Simulation summary

crystal; symmetry; system; functional; smallest eigenvalue of the HSE06 hole effective mass tensor [m_0]; largest eigenvalue of the HSE06 hole effective mass tensor [m_0]; assured valence-band density of states effective mass at the HSE06 level [m_0]; hole Fermi surface complexity factor (HSE06); assured valence-band Fermi surface complexity factor N_v*K* from HSE06; minimum vertical separation between the two highest valence bands near the VBM (HSE06) [eV]
2H-LiNbSe₂; -; carriers: holes; HSE06; 0.59; 0.67; 0.61; 1.0; 1.0; 0.60
PtSnSe; P213; carriers: holes; HSE06; 0.30; 0.30; 1.10; 7.0; 7.0; 0.37
orthorhombic Sr2Si; Pnma; carriers: holes; HSE06; 0.33; 3.25; 1.56; 3.5; 3.5; 0.01